CsGaAsH (space group P3m1, trigonal) by PBE0-1/3 => calculated band gap 2.88 eV
stannite-type Cu2ZnSiS4 by DFT-PBEsol => K0 92 GPa
Ni2B (space group I4/mcm, tetragonal), 1.5 GPa by DFT-r2SCAN => lattice parameter along the a axis 4.920 Å, lattice constant c 4.205 Å, theoretical density 8.368 g cm⁻³, mean distance to the closest neighbouring atom 2.107 Å, minimum first-shell distance around Ni 2.109 Å, longest Ni bond length in the first coordination shell 2.679 Å [experimental value: Ni2B (CuAl2 type, I4/mcm) at ambient pressure: a = 4.99, c = 4.244 Å, density = 7.9 g/cm³]
AuAlSe2 (space group P42/m, tetragonal), fixed AgAlSe2 cell by DD-PBE0+SOC => calculated direct gap Eg,dir 4.386 eV
HgIn2SnI4 (space group C2/m, monoclinic) by DFT-r2SCAN => directionally averaged hole effective mass (harmonic mean) 0.355 m_e, largest normal-mode wavenumber at the simulation cell's Brillouin-zone center 106.1 cm-1
MgScAu2 (space group Fm-3m, cubic) by DFT-r2SCAN => ΔHf -0.79 eV per atom
ZrTiSi (space group P4/nmm, tetragonal) by DFT-r2SCAN => near-Fermi-level density of states (DOS, window half-width ≈ 0.2 eV) 0.826 states/eV per atom, orientationally averaged unscreened plasma frequency 3.713 eV, basal-plane Drude plasma energy ħω_p 4.162 eV, free-carrier plasma energy in the c direction 2.591 eV, direction-averaged ρλ 12.30 10⁻¹⁶ Ω m², product of resistivity and electron mean free path in the ab plane 9.926 10⁻¹⁶ Ω m²
K4Au4Se3S (space group Pm, monoclinic) by DFT-PBEsol => ΔHf -0.68 eV per atom
RuW2C2N (space group Amm2, orthorhombic) by DFT-r2SCAN => theoretical density 13.81 g cm⁻³, mean distance to the closest neighbouring atom 2.162 Å, lattice parameter along the a axis 2.813 Å, cell length b 8.619 Å, lattice constant c 5.027 Å, Ru-site bond length averaged over the 6 nearest neighbours 2.231 Å
CaCdAsH (space group P63mc, hexagonal), fixed CaCdPH cell by DFT-PBEsol => static εr 14.7
PbTl2Se2O8 (space group R-3m, rhombohedral) by DFT-r2SCAN (remark: without LO-TO splitting) => highest Γ-point phonon frequency 871 cm-1
Sn4SiGe3 (space group R3m) by DFT-r2SCAN => near-Fermi-level density of states (DOS, window half-width ≈ 0.2 eV) 0.090 states/eV per atom
Ca2NbO4 (space group I4/mmm) by SCAN+rVV10 => near-Fermi-level density of states (DOS, window half-width ≈ 0.2 eV) 0.392 states/eV per atom
Cd5SSe3Te (space group R3m), +1.2% uniaxial strain along [11-20] by DFT-PBEsol => lowest optical-branch frequency at the BZ center (negative for an imaginary mode) 21.49 cm-1
InGa3Sb3As (space group P3m1) by BEEF-vdW => near-Fermi-level density of states (DOS, window half-width ≈ 0.2 eV) 0.069 states/eV per atom
BaPb2S3 (space group P-3m1) by vdW-DF-cx (remark: doubtful) => directionally averaged hole effective mass (harmonic mean) 0.308 m_e